Computed values

- La2YRhPd2Sn3 (space group Amm2), (010) surface, 13.1 Å film: PBEsol surface energy γ 1.2 J/m^2
- TiAl<sub>3</sub> intermetallic (space group No. 139), substitutional Hg impurity at the Al site (site 1 of 5), x_Hg = 8.33%: optB86b-vdW density of states N(E) averaged over approximately E<sub>F</sub> ± 0.4 eV 0.447 states/eV per atom
- Ca<sub>2</sub>LaAg<sub>2</sub>Al<sub>7</sub> intermetallic (space group No. 166): PET-OMAD-S (machine-learned potential) elastic stiffness c44 33.16 GPa, highest zone-center phonon frequency of the computed cell 340.7 1/cm, E<sub>mix</sub> (ref. Ca<sub>3</sub>Ag<sub>2</sub>Al<sub>7</sub> and La<sub>3</sub>Ag<sub>2</sub>Al<sub>7</sub>, both R-3m) -1.290 meV atom⁻¹, isotropic Poisson ratio (VRH) 0.274, polycrystalline P-wave velocity 5.107 km/s, shear sound speed (polycrystalline) 2.850 km/s
- ScHfCuGa intermetallic (space group No. 216), neutral Hf vacancy, vs. pure elements, 32 atoms/cell: PBEsol E<sub>form</sub> 1.5 eV
- PtIn<sub>5</sub> intermetallic (space group No. 140): r²SCAN+SOC (remark: doubtful: it includes the strain energy of another functional's geometry) enthalpy of formation -0.3 eV atom⁻¹
- zirconium tantalum silicide Zr<sub>2</sub>Ta<sub>3</sub>Si<sub>4</sub> (space group No. 14), (010)-oriented surface, film 10.2 angstroms in thickness: HSE06 electron work function 3.6 eV
- ZrTa<sub>2</sub>Nb<sub>3</sub> intermetallic (space group No. 123): TM density of states N(E) averaged over approximately E<sub>F</sub> ± 0.2 eV 1.542 states/eV per atom
- SrMg4In8 (space group C2/m), neutral Mg interstitial, 26-atom cell: HSE06 density of states N(E) averaged over approximately E<sub>F</sub> ± 0.4 eV 0.383 states/eV per atom
- PbSnSe2 (space group P4/nmm): HSE03 (remark: doubtful: the k-points may have missed a band edge, or a crossing of bands) computed direct gap E<sub>g</sub>,dir 0.161 eV
- MgY<sub>2</sub>Sn<sub>9</sub> intermetallic (space group No. 123), substitutional Hf impurity at the Y site, 1 of 4 replaced: PBEsol substitutional energy 1.8 eV
- Sc<sub>4</sub>ZrRh<sub>5</sub> intermetallic (space group No. 123): PBEsol volume per atom 16 Å3/atom
- WFe<sub>2</sub>Al intermetallic (space group No. 123), substitutional Ga impurity at the Al site, 1 of 8 replaced: PBEsol substitutional energy 0.6 eV
- PtNiZn<sub>3</sub> intermetallic (space group No. 15), (110)-oriented surface, film 8.2 angstroms in thickness: vdW-DF3-opt2 (remark: doubtful: it includes the strain energy of another functional's geometry) surface energy γ 1.6 J/m^2
- ordered AlAs<sub>0.5</sub>Sb<sub>0.5</sub> (space group No. 26): optB88-vdW polycrystalline P-wave velocity 5.092 km/s, shear sound speed (polycrystalline) 2.896 km/s, θ<sub>D</sub> from the mean sound velocity 318.9 K
- zirconium titanium nitride ZrTi<sub>6</sub>N<sub>7</sub> (space group No. 166): PBEsol cell parameter a 3.011 Å, lattice constant c 51.67 Å
- V<sub>6</sub>RhPt intermetallic (space group No. 200), substitutional Co impurity at the Rh site, 1 of 4 replaced: TPSS (remark: doubtful: it includes the strain energy of another functional's geometry) substitutional energy 0.6 eV
- ordered In<sub>0.2</sub>Ga<sub>0.4</sub>Al<sub>0.4</sub>N (space group No. 107), (110)-oriented surface, film 6.4 angstroms in thickness: r2SCAN ionisation energy 4.5 eV
- LaGaAl<sub>3</sub> intermetallic (space group No. 107), neutral Al vacancy (5-fold site), supercell size: 45 atoms: r2SCAN density of states N(E) averaged over approximately E<sub>F</sub> ± 0.4 eV 0.427 states/eV per atom
- yttrium tin sulfide Y<sub>2</sub>SnS (space group No. 141): HSE06 density of states N(E) averaged over approximately E<sub>F</sub> ± 0.4 eV 0.181 states/eV per atom, G<sub>H</sub> 42.11 GPa, polycrystalline Young's modulus (Hill) 104.9 GPa, elastic stiffness c11 162.2 GPa, elastic stiffness c12 20.47 GPa, elastic stiffness c13 20.06 GPa
- Mn6Co5Ni (space group Immm), (001) surface, 18.0 Å film: r²SCAN+rVV10 surface energy γ 2.8 J/m^2
- ScPtAl intermetallic (space group No. 62): r²SCAN+SOC computed E<sub>g</sub> 0.0 eV
- yttrium scandium zirconium antimonide YSc<sub>2</sub>ZrSb<sub>2</sub> (space group No. 107), substitutional Nb impurity at the Zr site, 1 of 5 replaced: r²SCAN+SOC substitutional energy 1.4 eV
- titanium zinc nitride Ti<sub>3</sub>ZnN (space group No. 63), substitutional Cu impurity at the Zn site, x_Cu = 25%: r²SCAN+D3(BJ) density of states N(E) averaged over approximately E<sub>F</sub> ± 0.4 eV 0.658 states/eV per atom
- Pb2HgSnTe2Se2 (space group P2/m, monoclinic): PET-MAD-S 1.6 (machine-learned potential) (remark: doubtful: the cell and its end members may not have kept one structure) E<sub>mix</sub> (ref. Pb<sub>2</sub>HgSnTe<sub>4</sub> and Pb<sub>2</sub>HgSnSe<sub>4</sub>, both P2/m) 8.080 meV atom⁻¹